ZnIn3AsTe4 (P1)
functional: r2SCAN+rVV10 and r2SCAN
hole polaron mass: 0.49 m_e